Computed values

Crystal & Symmetry & Theory & Remark & Result \\
\hline
gamma-MoC & - & SevenNet-l3i5 (machine-learned potential) & - & shear modulus (Hill average) 154.6 GPa; Young's modulus (Hill average) 406.7 GPa; elastic constant C11 538.8 GPa; elastic constant C12 285.8 GPa; elastic constant C13 219.3 GPa; elastic constant C33 807.4 GPa \\
YZr$_5$In$_6$ & Immm, no. 71 & SevenNet-l3i5 (machine-learned potential) & - & shear modulus (Hill average) 25.34 GPa; Young's modulus (Hill average) 69.69 GPa; Poisson's ratio (Hill average) 0.375; longitudinal speed of sound in a polycrystal 4.119 km/s; transverse speed of sound in a polycrystal 1.842 km/s; elastic Debye temperature 218.0 K \\
Pt$_8$Ni & I4/mmm, no. 139 & PET-OMat-S (machine-learned potential) & - & shear modulus (Hill average) 53.53 GPa; Young's modulus (Hill average) 148.9 GPa; elastic constant C11 313.3 GPa; elastic constant C12 164.1 GPa; elastic constant C13 206.0 GPa; elastic constant C33 267.5 GPa \\
W2PdPt5 & C222 & EAM (force field) & - & shear modulus (Hill average) 32.74 GPa; Young's modulus (Hill average) 93.54 GPa; highest zone-centre vibration of the computed cell 180.0 cm⁻¹; energy of mixing from WPd3 and WPt3 in the I4/mmm structure -6.032 meV/atom; Poisson's ratio (Hill average) 0.429; longitudinal speed of sound in a polycrystal 3.719 km/s \\
Ti$_2$CoCu & Fm-3m, no. 225 & PET-OMat-S (machine-learned potential) & - & shear modulus (Hill average) 29.85 GPa; Young's modulus (Hill average) 83.83 GPa; elastic constant C11 168.8 GPa; elastic constant C12 134.7 GPa; elastic constant C44 43.45 GPa; Poisson's ratio (Hill average) 0.404 \\
Y$_3$NiGa$_3$Sn$_2$ & P-62m, no. 189 & SevenNet-0 (machine-learned potential) & - & shear modulus (Hill average) 15.23 GPa; Young's modulus (Hill average) 42.27 GPa; elastic constant C11 68.77 GPa; elastic constant C12 57.42 GPa; elastic constant C13 50.54 GPa; elastic constant C33 123.1 GPa \\
In$_3$Al$_2$P$_5$ & C2, no. 5 & MACE-MPA-0+D3(BJ) (machine-learned potential) & - & shear modulus (Hill average) 37.15 GPa; Young's modulus (Hill average) 97.81 GPa; Poisson's ratio (Hill average) 0.316; Vickers hardness (empirical estimate) 5.610 GPa; longitudinal speed of sound in a polycrystal 5.941 km/s; transverse speed of sound in a polycrystal 3.080 km/s \\
CsK$_5$H$_4$F$_2$ & C2/m, no. 12 & GGA-PBEsol & - & shear modulus (Hill average) 12.09 GPa; Young's modulus (Hill average) 29.74 GPa; highest zone-centre vibration of the computed cell 775.1 cm⁻¹; energy of mixing from K3H2F and Cs3H2F in the Immm structure 14.30 meV/atom; Poisson's ratio (Hill average) 0.230; longitudinal speed of sound in a polycrystal 3.841 km/s \\
Fe$_4$Ru$_8$MgInGa$_2$ & I4/mmm, no. 139 & MACE-MPA-0 (machine-learned potential) & - & shear modulus (Hill average) 93.35 GPa; Young's modulus (Hill average) 242.3 GPa; highest zone-centre vibration of the computed cell 331.6 cm⁻¹; energy of mixing from Fe2Ru4InGa and Fe2Ru4MgGa in the P4/mmm structure -1.737 meV/atom; Poisson's ratio (Hill average) 0.298; longitudinal speed of sound in a polycrystal 5.784 km/s \\
HfZrPt16 & C2/m & MACE-MPA-0 (machine-learned potential) & - & shear modulus (Hill average) 72.69 GPa; Young's modulus (Hill average) 198.1 GPa; highest zone-centre vibration of the computed cell 201.9 cm⁻¹; energy of mixing from HfPt8 and ZrPt8 in the I4/mmm structure 0.177 meV/atom; Poisson's ratio (Hill average) 0.363; longitudinal speed of sound in a polycrystal 4.163 km/s \\
Pt$_4$In & I4/m, no. 87 & PET-OMAD-S (machine-learned potential) & - & shear modulus (Hill average) 47.58 GPa; Young's modulus (Hill average) 132.8 GPa; elastic constant C11 275.4 GPa; elastic constant C12 185.4 GPa; elastic constant C13 183.6 GPa; elastic constant C33 254.3 GPa \\
Hf$_8$Al$_3$GaS$_2$ & P1, no. 1 & PET-OMAD-S (machine-learned potential) & doubtful: it relaxed to a cell whose proportions differ from the given one's by over 8% & shear modulus (Hill average) 57.21 GPa; Young's modulus (Hill average) 147.9 GPa; highest zone-centre vibration of the computed cell 423.4 cm⁻¹; energy of mixing from Hf4Ga2S and Hf4Al2S in the C2/m structure 1.072 meV/atom; Poisson's ratio (Hill average) 0.292; longitudinal speed of sound in a polycrystal 4.324 km/s \\
Sc3CoAl3Sn2 & P-62m & MACE-MPA-0 (machine-learned potential) & - & shear modulus (Hill average) 47.61 GPa; Young's modulus (Hill average) 119.3 GPa; elastic constant C11 127.0 GPa; elastic constant C12 54.24 GPa; elastic constant C13 55.05 GPa; elastic constant C33 144.7 GPa \\
CaNb$_2$Ir$_2$ & I4/mmm, no. 139 & PET-OMAD-S (machine-learned potential) & - & shear modulus (Hill average) 52.82 GPa; Young's modulus (Hill average) 142.0 GPa; Poisson's ratio (Hill average) 0.344; longitudinal speed of sound in a polycrystal 4.711 km/s; transverse speed of sound in a polycrystal 2.295 km/s; elastic Debye temperature 281.8 K \\
FrAgS & Cmcm & PET-MAD-S 1.6 (machine-learned potential) & - & shear modulus (Hill average) 5.83 GPa; Young's modulus (Hill average) 15.10 GPa; Poisson's ratio (Hill average) 0.294; longitudinal speed of sound in a polycrystal 1.903 km/s; transverse speed of sound in a polycrystal 1.027 km/s; elastic Debye temperature 103.1 K \\
AgCd2TlS4 & I-42m & r²SCAN & - & shear modulus (Hill average) 14.56 GPa; Young's modulus (Hill average) 40.28 GPa; elastic constant C11 68.52 GPa; elastic constant C12 53.02 GPa; elastic constant C13 52.09 GPa; elastic constant C33 67.34 GPa \\
Si$_2$AsNO & P2$_1$, no. 4 & SevenNet-0 (machine-learned potential) & - & shear modulus (Hill average) 26.82 GPa; Young's modulus (Hill average) 67.86 GPa; highest zone-centre vibration of the computed cell 742.4 cm⁻¹; Poisson's ratio (Hill average) 0.265; longitudinal speed of sound in a polycrystal 4.969 km/s; transverse speed of sound in a polycrystal 2.809 km/s \\
ZrTaCo$_3$Ni & R3m, no. 160 & EAM (force field) & - & shear modulus (Hill average) 67.00 GPa; Young's modulus (Hill average) 177.7 GPa; highest zone-centre vibration of the computed cell 399.5 cm⁻¹; energy of mixing from ZrTaCo4 and ZrTaNi4 in the F-43m structure 0.842 meV/atom; Poisson's ratio (Hill average) 0.326; longitudinal speed of sound in a polycrystal 4.963 km/s \\
BaSr$_2$Pd$_2$ & Cmc2$_1$, no. 36 & PET-MAD-S 1.6 (machine-learned potential) & - & shear modulus (Hill average) 10.62 GPa; Young's modulus (Hill average) 27.85 GPa; Poisson's ratio (Hill average) 0.312; longitudinal speed of sound in a polycrystal 2.760 km/s; transverse speed of sound in a polycrystal 1.444 km/s; elastic Debye temperature 148.1 K \\
MgHgTe2 & P3m1 & PET-MAD-S 1.6 (machine-learned potential) & - & shear modulus (Hill average) 13.89 GPa; Young's modulus (Hill average) 37.09 GPa; elastic constant C11 57.78 GPa; elastic constant C12 30.99 GPa; elastic constant C13 23.41 GPa; elastic constant C33 65.75 GPa \\
Al$_5$As$_2$Sb$_3$ & Cm, no. 8 & PET-MAD-S 1.6+D3(BJ) (machine-learned potential) & - & shear modulus (Hill average) 32.39 GPa; Young's modulus (Hill average) 81.92 GPa; highest zone-centre vibration of the computed cell 357.2 cm⁻¹; Poisson's ratio (Hill average) 0.265; Vickers hardness (empirical estimate) 4.891 GPa; longitudinal speed of sound in a polycrystal 4.966 km/s \\
Ca$_2$MnFe$_3$C$_4$ & C2, no. 5 & PET-OMat-S (machine-learned potential) & - & shear modulus (Hill average) 84.81 GPa; Young's modulus (Hill average) 220.9 GPa; highest zone-centre vibration of the computed cell 778.9 cm⁻¹; energy of mixing from CaFe2C2 and CaMn2C2 in the Fddd structure -0.079 meV/atom; Poisson's ratio (Hill average) 0.302; longitudinal speed of sound in a polycrystal 7.625 km/s \\
Mg$_2$Zn$_5$Hg$_3$S$_6$Se$_4$ & C2, no. 5 & PET-OMat-S (machine-learned potential) & - & shear modulus (Hill average) 21.74 GPa; Young's modulus (Hill average) 57.56 GPa; highest zone-centre vibration of the computed cell 323.7 cm⁻¹; energy of mixing from MgZn4S3Se2 and MgHg4S3Se2 in the I-4m2 structure 2.635 meV/atom; Poisson's ratio (Hill average) 0.324; longitudinal speed of sound in a polycrystal 4.028 km/s \\
Pt$_2$Co$_4$NiAl$_7$ & Pm, no. 6 & SevenNet-l3i5 (machine-learned potential) & - & shear modulus (Hill average) 47.62 GPa; Young's modulus (Hill average) 131.7 GPa; highest zone-centre vibration of the computed cell 390.2 cm⁻¹; energy of mixing from Pt2Ni5Al7 and Pt2Co5Al7 in the P2/m structure -5.031 meV/atom; Poisson's ratio (Hill average) 0.383; longitudinal speed of sound in a polycrystal 5.524 km/s \\
Mg$_3$PtAu$_2$ & P4/mmm, no. 123 & PET-MAD-S 1.6 (machine-learned potential) & - & shear modulus (Hill average) 24.13 GPa; Young's modulus (Hill average) 66.18 GPa; elastic constant C11 91.50 GPa; elastic constant C12 84.03 GPa; elastic constant C13 81.15 GPa; elastic constant C33 96.91 GPa \\
Pt$_2$Pd$_{12}$CdAg & I4/mmm, no. 139 & MACE-MPA-0 (machine-learned potential) & - & shear modulus (Hill average) 49.00 GPa; Young's modulus (Hill average) 132.5 GPa; highest zone-centre vibration of the computed cell 192.6 cm⁻¹; Poisson's ratio (Hill average) 0.352; longitudinal speed of sound in a polycrystal 4.167 km/s; transverse speed of sound in a polycrystal 1.992 km/s \\
AgAlSiTeSe$_3$ & P1, no. 1 & r²SCAN & - & shear modulus (Hill average) 19.04 GPa; Young's modulus (Hill average) 48.57 GPa; energy of mixing from AgAlSiTe4 and AgAlSiSe4 in the I-4 structure 10.34 meV/atom; Poisson's ratio (Hill average) 0.275; longitudinal speed of sound in a polycrystal 3.600 km/s; transverse speed of sound in a polycrystal 2.004 km/s \\
Hf$_3$ZrSn$_2$S$_4$Se$_8$ & Cm, no. 8 & MACE-MPA-0+D3(BJ) (machine-learned potential) & - & shear modulus (Hill average) 21.40 GPa; Young's modulus (Hill average) 51.15 GPa; highest zone-centre vibration of the computed cell 312.5 cm⁻¹; energy of mixing from Hf2SnS2Se4 and Zr2SnS2Se4 in the P3m1 structure 1.217 meV/atom; Poisson's ratio (Hill average) 0.195 \\
VMo4 & C2/m & MACE-MPA-0 (machine-learned potential) & - & shear modulus (Hill average) 102.6 GPa; Young's modulus (Hill average) 275.9 GPa; Poisson's ratio (Hill average) 0.345; longitudinal speed of sound in a polycrystal 6.776 km/s; transverse speed of sound in a polycrystal 3.297 km/s; elastic Debye temperature 444.3 K \\
BaZnGe$_3$ & I4mm, no. 107 & PET-OMat-S (machine-learned potential) & - & shear modulus (Hill average) 19.73 GPa; Young's modulus (Hill average) 52.21 GPa; elastic constant C11 70.63 GPa; elastic constant C12 47.34 GPa; elastic constant C13 31.05 GPa; elastic constant C33 82.88 GPa \\
ScPt4Au & F-43m & MACE-MPA-0 (machine-learned potential) & - & shear modulus (Hill average) 57.17 GPa; Young's modulus (Hill average) 154.5 GPa; elastic constant C11 227.3 GPa; elastic constant C12 145.9 GPa; elastic constant C44 71.82 GPa; highest zone-centre vibration of the computed cell 242.0 cm⁻¹ \\
SrAl$_2$Ge$_2$O$_8$ & P-3, no. 147 & r²SCAN & - & shear modulus (Hill average) 38.97 GPa; Young's modulus (Hill average) 102.6 GPa; elastic constant C11 164.1 GPa; elastic constant C12 79.65 GPa; elastic constant C13 53.80 GPa; elastic constant C33 141.1 GPa \\